Formula, Space group, Case, Functional, Result
wurtzite AlN, -, point defect Co_i, DD-RSH-CAM, "d_min(Co–N), q = +2 2.03 angstrom; d_min(Co–N), q = +1 2.09 angstrom; d_min(Co–N), q = -2 2.02 angstrom"
BN, F-43m, Co on B's site, HSE06 hybrid DFT, "d_min(Co–N), q = -1 1.80 angstrom; off-centre displacement of the Co atom at charge -1 0.00 angstrom"
ScAl7N8, Cm, "Co on Sc's site, an ordered alloy", HSE06 hybrid DFT, "d_min(Co–N), q = -1 2.01 angstrom; off-centre displacement of the Co atom at charge -1 0.07 angstrom"
GaAl7N8, Cm, "Co on Al's site, an ordered alloy, on the 2a site with 4 N neighbours at a mean 1.90 Å", r2SCAN meta-GGA, "d_min(Co–N), q = +2 1.80 angstrom; off-centre displacement of the Co atom at charge +2 0.00 angstrom; d_min(Co–N), q = 0 1.94 angstrom; off-centre displacement of the Co atom at charge 0 0.00 angstrom; d_min(Co–N), q = -1 2.01 angstrom; off-centre displacement of the Co atom at charge -1 0.03 angstrom"